Computed values

We ran DFT-PBEsol on Ti3WFe2 (space group P4/mmm) and found that its volume per atom is 13 Å³ per atom. We ran hybrid DFT (HSE06) on a neutral Au vacancy in Ta2Ir2Au (space group P4/mbm) (30-atom cell) and found that its DOS within ~0.4 eV of E_F is 0.426 states/eV per atom. We ran r2SCAN-L on hexagonal NiNbP₂ (space group P6₃/mmc) and found that its DOS within ~0.4 eV of E_F is 0.418 states/eV per atom. When neutral Ni_Ir in orthorhombic HfIrRhNi (space group Pmmm) (simulation box of 32 atoms) is calculated with hybrid DFT (HSE06), the DOS within ~0.4 eV of E_F is 0.561 states/eV per atom. We ran DFT (LDA) on Bi_Mn in L12 MnPt₃ (space group Pm3̄m) (1 in every 8 substituted) and found that its spin polarization near the Fermi level is 33.96 %, its total magnetization of the cell is 29.51 μB and its maximum spin magnetic moment on a single atom is 3.596 μB. We ran DFT-PBEsol on rhombohedral Pb₂Cd₂SnSe₅ (100) (space group R3̄m) (10.7 Å thick film) and found that its IP is 4.4 eV. When orthorhombic FeCo₂B₄ (space group Immm) is calculated with DFT-PBEsol, the DOS within ~0.4 eV of E_F is 0.563 states/eV per atom, the spin polarization near the Fermi level is -18.32 % and the maximum spin magnetic moment on a single atom is 1.239 μB. When orthorhombic Pd₂SnP (space group Pnma) is calculated with r2SCAN+SOC, the DOS within ~0.4 eV of E_F is 0.287 states/eV per atom. We ran MS0 on Ga_In (site 2 of 3) in monoclinic In₃Al₂PSb₄ (space group Cm) (1 in every 9 substituted) and found that its energy of substitution is -0.1 eV. When a 2D sheet of monoclinic SnGeSTe (space group Pm) (2-layer-thick film) is calculated with rVV10 (remark: doubtful: the gap is so narrow that the bands may be inverted), the average electron effective mass is 0.18 m_0. When As substituting for O (next to 2 Mo and 1 Zn) in Zn2Mo3O8 (space group P63mc) (1 in 16) is calculated with r2SCAN+D3(BJ) (remark: doubtful: the reference from which the result counts may be unsound), the energy of substitution is 5.5 eV. We ran DFT-PBEsol on neutral Pᵢ in tetragonal CrPt₄PdP (space group P4/mmm) (simulation box of 28 atoms) and found that its maximum displacement of a host atom from its unrelaxed position is 0.279 Å. We ran hybrid DFT (HSE06) on Pt_Ni in trigonal Rh₇Ni₂ (space group P3̄1m) (1 in every 6 substituted) (remark: doubtful) and found that its total magnetization of the cell is 13.33 μB. When rhombohedral YRh₂PdGa₄ (space group R3̄m) is calculated with DFT-PBEsol (remark: without LO-TO splitting), the ω_max(Γ) is 215 cm^-1. When Zr_Sr in hexagonal SrPt₂Zn₃ (space group P6/mmm) (1 in every 6 substituted) is calculated with HSE12, the DOS within ~0.4 eV of E_F is 0.296 states/eV per atom. When Al_Sn in cubic ScPdCuSn (space group F4̄3m) (1 in every 8 substituted) is calculated with DFT (r2SCAN), the DOS within ~0.4 eV of E_F is 0.367 states/eV per atom.